First-principles data

r²SCAN predicts that HoNi4Au [F-43m] (remark: 4f levels left out) has a density of states at the Fermi level with spin-orbit coupling of 0.86 per eV per atom.
r²SCAN+rVV10 predicts that Na3Ce2ThTe6 [C2/m] has a density of states at the Fermi level with spin-orbit coupling of 0.72 per eV per atom.